Simulation summary

compound & symmetry & system & functional & remark & ionization potential [eV] & experimental value \\
\hline
LiCrBr4 & P2/m & sheet, 2 layers & r2SCAN & - & 6.71 & - \\
ordered WSe1.5Te0.5 & - & S substitutional on Se (site 1 of 3) in a sheet, 5.56% S-doped & HSE06 & doubtful: differences from other cells or methods may come from unequal k-meshes, smearings or other settings & 5.44 & - \\
hexagonal ordered Mg0.5Zn0.5S0.5Se0.5 & P63mc, hexagonal & (10-10) surface, 6.9 Å slab & r2SCAN & - & 6.28 & - \\
SrZnAsF & - & (100)-oriented film, approximately 8 Å thick, with Bi on the outermost As sites & AM05 & - & 2.52 & - \\
PbFCl-type bismuth(III) oxybromide & - & two-dimensional structure, 2 monolayers & HSE06+D3 & - & 7.87 & BiOBr (P4/nmm): ionisation energy 5.94 eV (as-prepared powder, UPS) \\
tetragonal Tl2HgGeTe4 & I-42m, tetragonal & (100) surface, 4.2 Å slab & HISS & - & 5.59 & - \\
orthorhombic zinc monoxide & Pnma, orthorhombic & (100) surface, 19.8 Å slab & r2SCAN & - & 6.04 & ZnO (P63mc): ionisation energy 8 eV (approximate) \\
tetragonal ScZrTaO6 & P42nm, tetragonal & (100) surface, 4.8 Å slab & HSE06 & - & 8.82 & - \\